Computed values

Mg2PdIn2 in P4/mmm / r2SCAN+rVV10, from the optical spectrum / Drude plasma frequency: 6.43 eV
TiSeS in P3̄m1 / r2SCAN+rVV10 / calculated energy gap: 0.0 eV